DFT results

Crystal	Space group	Method	Volume per atom [Å^3/atom]
cobalt platinum silicide CoPtSi4	P4/mmm	AM05	14.0